Q: What does rSCAN give for a neutral Mo-on-W antisite in NbWMoSi6 (space group I4mm) (36-atom cell)?
A: The DOS within ~0.4 eV of E_F is 0.212 states/eV per atom.

Task: estimate the SevenNet-l3i5 (machine-learned potential) result for a freestanding sheet of Al₃BN₄.
Answer: average two-dimensional elastic modulus E_2D 126.6 N/m

Q: What does PBEsol give for Sb replacing Si (site 2 of 2) in alpha-Si₃N₄ (1 in every 12 substituted)?
A: The substitution energy is 6.60 eV.

Task: estimate the PBEsol result for a neutral Li interstitial in zinc-blende AlP (space group F-43m, cubic) (32-site supercell, μ_P at the P-rich limit).
Answer: formation energy E_f 0.27 eV

Q: What does PBE give for a hexagonal Ti(10-10) slab (space group P6/mmm, hexagonal) (slab thickness = 18.5 Å)?
A: The DOS within ~0.2 eV of E_F is 1.147 states/eV per atom.

Task: estimate the LDA result for O replacing N (next to 2 Hf and 4 Zr) in tetragonal Hf₄ZrN₅ (hafnium zirconium nitride) (space group I4/mmm, tetragonal) (20% O doping).
Answer: DOS within ~0.4 eV of E_F 0.319 states/eV per atom

Task: estimate the RPBE result for the (0001) surface of Rh2O3 (space group R-3c) (7.0 Å film).
Answer: electron affinity (EA) 4.44 eV

Task: estimate the r2SCAN+rVV10 result for a freestanding sheet of monoclinic In₄Se₃S (space group Pm, monoclinic) (layer number N = 1) (remark: doubtful).
Answer: reciprocal of the direction-averaged inverse hole effective mass 3.062 m_0